Formula  Space group  Case  Functional  Remark  Result
h-BN  P63/mmc  N on B's site next to a vacancy of B, at the measured lattice, charge 0, spin 1/2, about Cs symmetry, nucleus: N with 3 N at 1.23 to 1.39 Å, part of the defect, 3.92 Å from the atom with the most spin  PBEsol on HSE06 geometries  -  ¹⁴N isotropic hyperfine coupling constant -0.56 MHz; ¹⁴N dipolar HFCC A$_{dip}$ (A∥ = A$_{iso}$ + 2A_dip) 0.22 MHz; ¹⁴N NQCC 1.73 MHz; atomic spin population (Voronoi partitioning) -0.002 electrons
TaH$_2$(CH$_3$)$_3$···AlH$_2$Cl product complex formed by gas-phase ligand exchange between TaH(CH$_3$)$_3$Cl and AlH$_3$  -  singlet  r2SCAN-D4//ωB97X-D3(BJ)  not checked against measurements  enthalpy minus the summed enthalpies of the isolated reactants, all at 298 K -178.9 kJ mol⁻¹
W  Im-3m  ordered alloy with Nb on 1 of 16 W sites, neutral W15Nb cell of symmetry Pm-3m, in tension along [100], other stresses relaxed  RPBE  -  tensile stress (true) at 15% extension 27.8 GPa; tensile stress (true) at 17.5% extension 27.6 GPa; tensile stress (true) at 20% extension 25.4 GPa
zincite (OZn)  -  Ag incorporated on the Zn sublattice neighboring F incorporated on the O sublattice ($\mathrm{Ag_{Zn}}$–$\mathrm{F_{O}}$), charge +1, spin 1/2, about Cs symmetry, nucleus: Zn with 4 O at 1.96 to 1.98 Å, 3.53 Å from the atom with the most spin  PBEsol on HSE06 geometries  the isotropic part lacks core polarization  ⁶⁷Zn isotropic hyperfine interaction A$_{iso}$ -2.78 MHz; axial hyperfine parameter b(⁶⁷Zn) (where A∥ = a + 2b) 1.18 MHz
monoclinic ZrO2  P21/c  Ca on Zr's site next to N on O's site, charge +3, at a 3-fold site of O, C1 symmetry, local vibrational mode: the highest of 3, mainly a stretch of O-N  RPBE at r2SCAN's lattice  its lab check passed, but had no case like this; the structure may be metastable in r2SCAN  harmonic vibrational frequency 1338 cm-1
InGaZnO4  P2/m  Al on Zn's site next to a vacancy of In, with its cations ordered, on the In site with 6 O neighbours at a mean 2.19 Å, net spin 1 μB at charge -1 and 0 μB at charge -2  DD-r2SCAN + one-dimensional multiphonon theory with HSE06 coupling  such values missed their lab check badly, and real capture can be far faster  direct multiphonon electron capture cross-section at 300 K, charge state -1 9.8e-19 cm²
non-crystalline In–Ga–Zn oxide with [In]:[Ga]:[Zn] = 3:1:2  -  O atom (bonded to 2 In and 1 Zn; 2.32 Å from the defect) at interstitial H (charge +1; as a hydroxyl; nearest metals In at 2.4 Å, In at 2.4 Å, Ga at 2.4 Å, Zn at 2.6 Å and Zn at 3.2 Å)  r²SCAN  such values missed their lab check; a learned potential made the glass  NQCC C_Q for ¹⁷O 5.01 MHz; quadrupolar asymmetry parameter η$_Q$ 0.69
CuAu-I ordered InGaAs2  P-4m2  Ag on Ga's site, an ordered alloy, in its lowest form at each charge  HSE  the spin is unsure; it may have changed its form; not checked against measurements  ΔE$_{form}$(-1% strain, uniaxial stress ∥ [100], tetragonal cell, q = 0) 39 meV
β-N$_4$Si$_3$  -  C incorporated on the Si sublattice neighboring a N vacancy defect ($\mathrm{C_{Si}}$–$\mathrm{Vac_{N}}$), on the N site with 3 Si neighbours at a mean 1.74 Å, net spin 1 μB at charge -2 and 0 μB at charge -3, in a metastable form at charge -3  HISS  the same atoms are lower as another defect; such values missed their lab check  vertical excitation energy from the defect level to the CBM, initial charge state -3 1.04 eV; vertical emission energy for recombination of a valence band hole with the defect in charge state -3 5.58 eV
monoclinic ZrO$_2$ of space group P21/c doped with Y at a 6.25% cation-site fraction and H at a 3.12% anion-site fraction  -  stress-free, one quasi-random Zr30Y2O62H2 cell  r2SCAN+rVV10  -  effective CN of H 2.9; average length of bonds to H 2.138 Å
aqueous cleavage of the Si-C bond of SiH-CH2 at a corner of the cage Si4(CH2)6, whose other corners bear H (a cluster model of SiC) by water  -  3 further explicit waters, in pure water, associative path  r2SCAN-D4/SMD//B3LYP-D4  this method missed its lab check  Gibbs free energy of the reactant complex relative to the separated reactants at 25 °C 21.3 kJ mol⁻¹; ΔG of the adduct intermediate with respect to the separate reactants at 25 °C 170.3 kJ mol⁻¹; Gibbs free energy change ΔG on going from the separated reactants to the second TS (Si–C scission and hydrogen transfer) at 25 °C 208.7 kJ mol⁻¹; Gibbs free energy of the product complex relative to the separated reactants at 25 °C -50.8 kJ mol⁻¹
amorphous Ga-Zn mixed oxide with a molar Ga-to-Zn ratio of 1:2  -  Ga atom (bonded to 4 O; 3.74 Å from the defect) at an O vacancy (charge 0; the missing O was bonded to 1 Ga and 3 Zn; nearest metals Ga at 1.4 Å, Zn at 2.0 Å, Zn at 2.4 Å, Zn at 2.5 Å and Ga at 3.4 Å)  LAK on r2SCAN geometries  such values missed their lab check; a learned potential made the glass; includes a lasting rearrangement of the glass  ⁷¹Ga quadrupole coupling constant (C_Q) 16.1 MHz
reactant complex of the gas-phase protolysis Sc(acac)3 + HCl → Sc(acac)2Cl + Hacac  -  singlet; Hacac: acetylacetone (enol), acac: acetylacetonate  PW6B95-D3(BJ)//ωB97X-D3(BJ)  not checked against measurements  enthalpy minus the summed enthalpies of the isolated reactants, all at 298 K -32.2 kJ mol⁻¹
reaction in water of the H$_2$F$_3$⁻ anion with the silicon nitride model compound Si(NH$_2$)(OH)$_2$-NH$_2$ to break the Si–N bond  -  3 further explicit waters, etchant at 1 mol/L, associative path  B3LYP-D4/C-PCM  this method missed its lab check; ωB97M-V's Si-N barriers are far below those from measured etch rates  G(top) − G(bottom) at 25 °C for the two points that set the ωB97M-V barrier 39.4 kJ mol⁻¹
Si(110) with a single hydrogen atom chemisorbed on each first-layer silicon atom  -  etch step F2(g) → F (on a further H) + F (on the site's own Si), with the surface's Si-Si (the named bond) and Si-H parted, which frees HF, with the surface's Si-Si formed (the first reaction of F2 near the Si-Si back bond of (*Si)(*SiH)2SiF), 1.25 nm² cell  RPBE//r2SCAN+rVV10  not checked against measurements  E(product) − E(separated reactants) -5.55 eV
ordered Hf$_{0.5}$Zr$_{0.5}$O$_2$  #4  Pd at an interstitial site ($\mathrm{Pd_{i}}$), an ordered alloy  DD-RSH-CAM  a lower state may be missing; this method missed its lab check on levels  zero-phonon transition energy for electron capture by the q = +2 defect 3.66 eV; lattice reorganization energy λ (e⁻ capture, initial q = +2) 1.43 eV; avg. phonon energy (e⁻ capture at q = +2) 75 meV; HR factor S, lower limit (e⁻ capture, charge state +2) 18.9; classical electron capture barrier for charge state +2 0.87 eV; luminescence band maximum for radiative capture of an electron by the defect with charge +2 2.23 eV